Task: estimate the HSE06 result for In2Ti2O7 (space group C2/m) (+1% biaxial strain in the (001) plane).
Answer: distance from titanium to the furthest atom in its first coordination sphere 1.873 Å and (001) out-of-plane strain -1.066 %

Task: estimate the r2SCAN result for orthorhombic Ti5CrMn6 (space group Immm, #71).
Answer: distance from titanium to the furthest atom in its first coordination sphere 2.936 Å

Task: estimate the r2SCAN result for monoclinic Ti3Te4 (space group C2/m, #12) (at 4.5 GPa).
Answer: distance from titanium to the furthest atom in its first coordination sphere 3.379 Å and relative change in volume ΔV/V0 -6.182 %

Task: estimate the r2SCAN result for orthorhombic TiW2Al6 (space group C222, #21).
Answer: distance from titanium to the furthest atom in its first coordination sphere 2.843 Å

Q: What does rev-vdW-DF2 give for monoclinic TiMn2S6 (space group C2/m, #12) (at 2 GPa)?
A: The distance from titanium to the furthest atom in its first coordination sphere is 2.401 Å and the relative change in volume ΔV/V0 is -5.019 %.

Task: estimate the r2SCAN result for monoclinic Ti2W3Ni (space group C2, #5) (at 4 GPa).
Answer: distance from titanium to the furthest atom in its first coordination sphere 3.014 Å and relative change in volume ΔV/V0 -1.805 %

Q: What does r2SCAN give for TiAlO3 (space group Pnma)?
A: The distance from titanium to the furthest atom in its first coordination sphere is 2.282 Å.

Q: What does r2SCAN give for orthorhombic Ti5Cu6Al (space group Immm, #71) (+0.8% biaxial strain in the (010) plane)?
A: The distance from titanium to the furthest atom in its first coordination sphere is 3.194 Å and the (010) out-of-plane strain is -1.040 %.

Task: estimate the PBEsol result for Ti4Ni4GeSi3 (space group Pm) (+1% uniaxial strain along [100]).
Answer: distance from titanium to the furthest atom in its first coordination sphere 3.269 Å and average Poisson strain -0.269 %

Q: What does r2SCAN give for YScTi4Co2 (space group Pm) (at 2.5 GPa)?
A: The distance from titanium to the furthest atom in its first coordination sphere is 2.408 Å and the relative change in volume ΔV/V0 is -2.567 %.

Q: What does r2SCAN give for monoclinic Ti8CdCu3 (space group C2/m, #12) (+2.4% uniaxial strain along [001])?
A: The distance from titanium to the furthest atom in its first coordination sphere is 3.002 Å and the average Poisson strain is -0.952 %.

Task: estimate the r2SCAN result for orthorhombic ordered Zr0.5Ti2.5S4 (space group Cmmm, #65) (-3% uniaxial strain along [001]).
Answer: distance from titanium to the furthest atom in its first coordination sphere 2.509 Å and average Poisson strain 0.971 %

Q: What does HSE06 give for triclinic SrCaTi4O10 (space group P1, #1) (-2% biaxial strain in the (100) plane)?
A: The distance from titanium to the furthest atom in its first coordination sphere is 2.015 Å and the (100) out-of-plane strain is 1.382 %.

Task: estimate the r2SCAN result for ZrTi2PdSi4 (space group Pm) (+2.4% biaxial strain in the (010) plane).
Answer: distance from titanium to the furthest atom in its first coordination sphere 3.053 Å and (010) out-of-plane strain -1.986 %

Q: What does HSE06+D3 give for monoclinic ordered Zr0.5Ti0.5S2 (space group P2/m, #10) (-1.5% biaxial strain in the (100) plane)?
A: The distance from titanium to the furthest atom in its first coordination sphere is 2.425 Å and the (100) out-of-plane strain is 0.519 %.

Q: What does r2SCAN give for orthorhombic TiMoAs2 (space group Pmc21, #26)?
A: The distance from titanium to the furthest atom in its first coordination sphere is 2.947 Å.

Task: estimate the PBEsol result for orthorhombic Ba3ZrTi2O9 (space group Amm2, #38) (+1% biaxial strain in the (001) plane).
Answer: distance from titanium to the furthest atom in its first coordination sphere 2.052 Å and (001) out-of-plane strain -0.601 %

Task: estimate the r2SCAN result for orthorhombic TiRu3Al5 (space group Imm2, #44).
Answer: distance from titanium to the furthest atom in its first coordination sphere 2.988 Å

Task: estimate the r2SCAN result for orthorhombic ordered Hf0.2Ti0.8N (space group Immm, #71) (-0.5% uniaxial strain along [010]).
Answer: distance from titanium to the furthest atom in its first coordination sphere 2.206 Å and average Poisson strain 0.089 %

Q: What does r2SCAN give for orthorhombic Ti8SiGeC4S2 (space group Imm2, #44) (at 4 GPa)?
A: The distance from titanium to the furthest atom in its first coordination sphere is 2.138 Å and the relative change in volume ΔV/V0 is -2.146 %.

Task: estimate the r2SCAN result for monoclinic Ti6C5S (space group C2/m, #12) (at 6 GPa).
Answer: distance from titanium to the furthest atom in its first coordination sphere 2.353 Å and relative change in volume ΔV/V0 -2.463 %

Q: What does r2SCAN give for orthorhombic TiV2W (space group Immm, #71) (-2% biaxial strain in the (100) plane)?
A: The distance from titanium to the furthest atom in its first coordination sphere is 3.158 Å and the (100) out-of-plane strain is 1.960 %.

Q: What does PBEsol give for tetragonal BaTiO3 (space group P4mm) (remark: doubtful)?
A: The distance from titanium to the furthest atom in its first coordination sphere is 2.186 Å.

Task: estimate the PBEsol result for triclinic Ti2VTe4 (space group P-1, #2) (+1.6% biaxial strain in the (001) plane).
Answer: distance from titanium to the furthest atom in its first coordination sphere 2.924 Å and (001) out-of-plane strain -1.510 %

Q: What does r2SCAN give for orthorhombic HfTiNi2Si2 (space group Amm2, #38) (-1.5% biaxial strain in the (001) plane)?
A: The distance from titanium to the furthest atom in its first coordination sphere is 2.704 Å and the (001) out-of-plane strain is 1.884 %.

Task: estimate the r2SCAN result for orthorhombic HfWTi2Si4 (space group Pmm2, #25).
Answer: distance from titanium to the furthest atom in its first coordination sphere 3.066 Å

Q: What does r2SCAN give for monoclinic TiSiGe (space group P2/c, #13) (-3% biaxial strain in the (010) plane)?
A: The distance from titanium to the furthest atom in its first coordination sphere is 3.220 Å and the (010) out-of-plane strain is 0.981 %.

Task: estimate the r2SCAN result for MgTiCdGa (space group Pmmm) (-1.5% biaxial strain in the (010) plane).
Answer: distance from titanium to the furthest atom in its first coordination sphere 2.979 Å and (010) out-of-plane strain 1.154 %

Task: estimate the r2SCAN result for orthorhombic TaTiIr10 (space group Pmmm, #47) (-2% biaxial strain in the (001) plane).
Answer: distance from titanium to the furthest atom in its first coordination sphere 2.754 Å and (001) out-of-plane strain 1.762 %

Task: estimate the r2SCAN result for monoclinic Ti6CSe2 (space group C2/m, #12) (-2.4% biaxial strain in the (001) plane).
Answer: distance from titanium to the furthest atom in its first coordination sphere 2.683 Å and (001) out-of-plane strain 2.252 %

Task: estimate the r2SCAN result for orthorhombic TiGa2 (space group Cmmm, #65) (-2.4% uniaxial strain along [010]).
Answer: distance from titanium to the furthest atom in its first coordination sphere 3.005 Å and average Poisson strain 0.620 %

Task: estimate the r2SCAN result for orthorhombic WTi2IrO8 (space group Cmm2, #35) (+1.5% uniaxial strain along [001]).
Answer: distance from titanium to the furthest atom in its first coordination sphere 2.058 Å and average Poisson strain -0.517 %